Computed values

When Ni6 V1 Zn1 (P4/mmm, no. 123) is calculated with r²SCAN, the magnetic ordering (Curie) temperature is 64 K, the molecular-field ordering temperature is 70 K, the θCW is 70 K, the spin wave (SW) bandwidth WSW is 80 meV, the magnon stiffness constant D is 610 meV Å² and the exchange stiffness coefficient is 1.6 pJ/m.